crystal	symmetry	method	mean Bader charge (Sr) [e]	mean Bader charge (Zr) [e]	mean Bader charge (N) [e]
SrZrN2	R-3m	DFT (r2SCAN)	1.41	2.32	-1.86